DFT results

Calculations on DyFe₄B (space group P6/mmm) with DFT (r2SCAN) yield a G of 90 GPa and an E of 225 GPa.

Calculations on In₅P₃Te₃ (space group Pc) with DFT (r2SCAN) yield a G of 23 GPa and an E of 59 GPa.

With DFT (r2SCAN), we obtain for Zr₄GeSb₇ (space group Pm) a G of 61 GPa and an E of 149 GPa.

Calculations on Sc6Ni2Si (space group Immm) with DFT (r2SCAN) yield a G of 36 GPa and an E of 95 GPa.

With DFT (r2SCAN), we obtain for BaAg2SnS4 (space group I222) a G of 16 GPa and an E of 43 GPa.

Calculations on BiZnO2Cl (space group P21/m) with r²SCAN+rVV10 yield a G of 22 GPa and an E of 57 GPa.

With DFT (r2SCAN), we obtain for Sc₁₁Cu₄Al₉ (space group Cmmm) a G of 52 GPa and an E of 131 GPa.

With DFT (r2SCAN), we obtain for CaRhIn (space group Pnma) a G of 25 GPa and an E of 68 GPa.

With DFT-PBEsol, we obtain for InNb₃N₄ (space group Pm3̄m) a G of 45 GPa and an E of 129 GPa.

With DFT (r2SCAN), we obtain for FeCo₅Ga₂ (space group P4/mmm) a G of 97 GPa and an E of 248 GPa.

Calculations on Sc3SbTe2 (space group Immm) with r²SCAN+rVV10 yield a G of 38 GPa and an E of 96 GPa.

Calculations on InRuO4 (space group P21/c) with DFT (r2SCAN) yield a G of 82 GPa and an E of 218 GPa.